Calculated properties

self-trapped holes (a peroxide at charge +2) in amorphous In-Ga-Zn oxide (In:Ga:Zn = 1:3:6), charge +2, as a peroxide ion, with O bonded to Ga at 1.91 Å, In at 2.14 Å, and O bonded to Zn at 1.92 Å, Zn at 2.25 Å by r²SCAN (remark: a learned potential made the glass; the holes would rather be in the valence band) → O-O bond length 1.492 Å, highest harmonic wavenumber of the defect's atoms, with the host held 840 cm-1, mean Bader charge of that O -0.69 e
(O2)_i in a-InGaZnO4, charge -2, as a peroxide ion, with O bonded to In at 2.24 Å, In at 2.29 Å, and O bonded to Ga at 1.92 Å, In at 2.23 Å by r²SCAN (remark: a learned potential made the glass) → O-O bond length 1.491 Å, highest harmonic wavenumber of the defect's atoms, with the host held 843 cm-1, mean Bader charge of that O -0.70 e
O2_i molecule in a-In-Ga-Zn-O at an In:Ga:Zn atomic ratio of 5:1:3, charge -2, as a peroxide ion, with O bonded to Zn at 1.99 Å, In at 2.25 Å, and O bonded to Zn at 2.07 Å, In at 2.22 Å by r²SCAN (remark: a learned potential made the glass; in a larger cell the conduction band may take its electrons) → O-O bond length 1.481 Å, highest harmonic wavenumber of the defect's atoms, with the host held 874 cm-1, mean Bader charge of that O -0.72 e
interstitial O in a non-crystalline In-Ga-Zn mixed oxide (In:Ga:Zn = 2:3:1 by moles of metal), charge 0, as a peroxide ion, with O bonded to In at 2.13 Å, In at 2.19 Å, and O bonded to Ga at 2.00 Å, Zn at 2.01 Å by r²SCAN (remark: a learned potential made the glass) → O-O bond length 1.468 Å, highest harmonic wavenumber of the defect's atoms, with the host held 919 cm-1, mean Bader charge of that O -0.70 e
O_i defect in amorphous In-Zn oxide, cation ratio In:Zn = 1:1, charge 0, as a peroxide ion, with O bonded to Zn at 2.02 Å, In at 2.24 Å, and O bonded to In at 2.19 Å, In at 2.32 Å by r²SCAN (remark: a learned potential made the glass) → O-O bond length 1.470 Å, highest harmonic wavenumber of the defect's atoms, with the host held 885 cm-1, mean Bader charge of that O -0.71 e
peroxide O-O bond arising from self-trapping of holes (net charge +2) in amorphous In-Ga-Zn-O with [In]:[Ga]:[Zn] = 4:1:1, charge +2, as a peroxide ion, with O bonded to Zn at 1.96 Å, Zn at 2.02 Å, and O bonded to Zn at 1.98 Å, In at 2.19 Å by r²SCAN (remark: a learned potential made the glass) → O-O bond length 1.500 Å, highest harmonic wavenumber of the defect's atoms, with the host held 853 cm-1, mean Bader charge of that O -0.71 e
interstitial O in amorphous In-Zn oxide (In:Zn = 2:1), charge 0, as a peroxide ion, with O bonded to In at 2.22 Å, In at 2.25 Å, and O bonded to In at 2.22 Å, In at 2.31 Å, Zn at 2.40 Å by r²SCAN (remark: a learned potential made the glass) → O-O bond length 1.483 Å, highest harmonic wavenumber of the defect's atoms, with the host held 876 cm-1, mean Bader charge of that O -0.72 e
self-trapped holes (a peroxide at charge +2) in amorphous In-Ga-Zn oxide (In:Ga:Zn = 2:1:2), charge +2, as a peroxide ion, with O bonded to Zn at 1.95 Å, Zn at 1.98 Å, In at 2.42 Å, and O bonded to In at 2.19 Å, In at 2.21 Å, Zn at 2.50 Å by r²SCAN (remark: a learned potential made the glass; the holes would rather be in the valence band) → O-O bond length 1.520 Å, highest harmonic wavenumber of the defect's atoms, with the host held 834 cm-1, mean Bader charge of that O -0.72 e